DFT results

amorphous In-Ga-Zn-O (In:Ga:Zn = 1:4:1), O atom (neighbours Ga at 1.83 Å (which has 4 O), Ga at 1.87 Å (4 O), Ga at 2.02 Å (6 O); 3.39 Å from the defect) at an O vacancy (charge +2; the missing O was bonded to 1 In and 2 Ga; nearest metals Ga at 2.6 Å, In at 2.7 Å, Ga at 3.1 Å, Ga at 3.3 Å and Zn at 3.4 Å), broadening width 1 eV, energies corrected to reproduce the experimental peak in ZnO by r2SCAN with half a core hole (remark: such values missed their lab check; a learned potential made the glass; includes a lasting rearrangement of the glass) => O K-edge XANES onset energy at σ = 0.25 Mb 533.06 eV, O K-edge XAS centroid (528–548 eV) 539.34 eV, 1st peak energy in O K-XANES (of 3 peaks) 535.4 eV, O K-edge absorption peak energy (2nd of 3 peaks) 539.5 eV, photon energy at the 3rd of 3 O K-edge absorption maxima 540.7 eV
wurtzite AlN (P63mc), Be(Al)-Mg(Al) complex, charge 0, spin 1, about C1 symmetry, nucleus: N with 3 Al at 1.88 to 1.89 Å, with the most spin by HSE06 => isotropic part of the nitrogen-14 hyperfine tensor 10.8 MHz, nitrogen-14 anisotropic hyperfine parameter (A∥ − a)/2 17.7 MHz, ¹⁴N quadrupole coupling constant e²qQ/h 5.77 MHz, nuclear quadrupole coupling asymmetry η 0.01, ∫(ρ↑ − ρ↓) dV over the atom's Voronoi cell 0.768 electrons, integrated s spin density inside the atomic PAW sphere 0.017 electrons
SiH4 on Si-terminated NiSi2(111) with a preadsorbed PF3 density of 1.7 × 10¹⁴ cm⁻², 1.15 nm² surface supercell by RPBE//rev-vdW-DF2 (remark: the same calculation in rev-vdW-DF2 missed its lab check on clean surfaces) => surface binding energy of the adsorbate, Eb (negative if bound) 0.10 eV, ΔE_ads relative to the clean surface (positive = weaker adsorption) 0.01 eV
amorphous In-Ga-Zn oxide (In:Ga:Zn = 2:3:1), In atom (neighbours O at 2.01, 2.05, 2.05 and 2.14 Å; nearest metal Ga at 3.25 Å; 2.36 Å from the defect) at an O vacancy (charge +2; the missing O was bonded to 3 In; nearest metals In at 2.2 Å, In at 2.4 Å, In at 2.7 Å, Ga at 2.8 Å and Zn at 3.3 Å) by HSE06 ΔSCF on r2SCAN geometries (remark: not checked against measurements; a learned potential made the glass; without the cell's charged background, about 0.2 eV higher per unit of positive charge) => In 3d BE shift vs. mean In BE of the defect-free film 0.34 eV